Simulation summary

1. Y2Fe5Ni5 (Amm2), +2% biaxial strain in the (001) plane: PBE calculated band-gap energy 0.00 eV